First-principles data

amorphous InGaZnO4, O atom (bonded to 1 In and 2 Ga; 3.79 Å from the defect) at an O vacancy (charge 0; the missing O was bonded to 3 In and 1 Ga; nearest metals Ga at 1.8 Å, In at 2.0 Å, In at 2.3 Å, In at 2.6 Å and Ga at 3.6 Å); r²SCAN (remark: not checked against measurements; a learned potential made the glass; it may ionize in a larger cell; with the core hole its sign may differ); initial-state O 1s binding-energy shift (relative to its element's mean in the defect-free film) 0.13 eV; initial-state O 1s binding-energy shift (relative to the same atom without the defect) 0.01 eV
bare monoclinic HfO2(-111), reaction HfCl3* → HfCl2* + Cl* (further dissociation; following HfCl4 → HfCl3* + Cl*; the grafted Hf is bonded to two O of the surface), 1.31 nm² cell; r2SCAN+rVV10; length of the new Cl-Hf bond in the product 2.78 Å